Calculated properties

We ran r2SCAN on Fe2CoRhPd (I4mm, tetragonal) and found that its largest atomic moment is 3.24 μB, its magnetisation is 1.68 T, its size of the spin polarisation at Fermi level is 54 % and its lead of parallel spins over the best other order is 7 meV per magnetic atom.
We ran RPBE on the (100) facet of LuIr4B4 (P4_2/n, tetragonal) and found that its adsorption energy of OH by RPBE is -1.34 eV, its adsorption energy of CH3 by RPBE is 0.56 eV and its adsorption energy of OH less that of CH3 by RPBE is -1.91 eV.